DFT results

InBr (Pm$\bar{3}$m) by PET-MAD-S 1.6 (machine-learned potential) -> formation energy from the elements -0.81 eV/atom; vs expt.: InBr (Cmcm): formation enthalpy = -41.9 kcal/mol (298 K)
Au$_{8}$O$_{3}$S (P$\bar{4}$2m) by DFT-PBEsol -> formation energy from the elements 0.08 eV/atom
W$_{2}$MoO$_{9}$ (Cmmm) by DFT (r2SCAN) (remark: doubtful: it includes the strain energy of another functional's geometry) -> formation energy from the elements -2.14 eV/atom
rock-salt VN (Fm$\bar{3}$m) by BLYP -> formation energy from the elements -0.92 eV/atom; vs expt.: formation enthalpy = -52 kcal/mol (298 K)
NiPtCu (P3m1) by PET-OMat-S (machine-learned potential) -> formation energy from the elements -0.03 eV/atom
ordered HgS$_{0.25}$Se$_{0.75}$ (Pm) by DFT (r2SCAN) (remark: doubtful: it includes the strain energy of another functional's geometry) -> formation energy from the elements -0.27 eV/atom
Cu$_{2}$InGaO$_{4}$ (C2/m) by DFT-PBEsol -> formation energy from the elements -1.24 eV/atom
LiAlBr4, sheet by r2SCAN+rVV10 (remark: doubtful: it includes the strain energy of another functional's geometry) -> formation energy from the elements -1.55 eV/atom